Calculated properties

## bare Al(111) surface, reacted GaEt3 (split into C4H10Ga (on Al) and C2H5 (on Al)), 0.91 nm⁻² coverage
r2SCAN on r2SCAN+rVV10 geometries results
remark: other products may be lower
work function with the adsorbate: 3.98 eV